{"compound": "(100) ullmannite-type IrSbSe surface", "method": "the study of adsorption in HSE06+D4 (starting from r²SCAN+rVV10's structures)", "E_ads of CO (HSE06+D4) [eV]": -2.48}
{"compound": "rock-salt MnO", "space_group": "Fm-3m", "system": "(100) surface", "method": "the study of adsorption in HSE06+D4 (starting from r²SCAN's structures)", "E_ads of CO (HSE06+D4) [eV]": -0.31, "E_ads of H2O (HSE06+D4) [eV]": -0.54, "E_ads(CO) − E_ads(H2O) (HSE06+D4) [eV]": 0.24}
{"compound": "(10-2) monoclinic CaFeF5 surface", "space_group": "P2_1/c", "method": "the study of adsorption in HSE06+D4 (starting from r²SCAN's structures)", "E_ads of CO (HSE06+D4) [eV]": -0.46}
{"compound": "(0001) hexagonal MoGe2 surface", "space_group": "P6_222", "method": "the study of adsorption in HSE06+D4 (starting from r²SCAN's structures)", "E_ads of CO (HSE06+D4) [eV]": -2.27}